V_In near the interface of coherently strained In<sub>0.5</sub>Ga<sub>0.5</sub>As on InP(001), 5.1 Å deep in In<sub>0.5</sub>Ga<sub>0.5</sub>As, measured from interface 1, 4-fold coordinated by As by hybrid DFT (HSE06) (remark: one site in one model; the defect moves or rebonds away from this site; this method missed its lab check) => isotropic hyperfine coupling constant A<sub>iso</sub> of the 115In nucleus with the most spin density, charge state +2 2188.2 MHz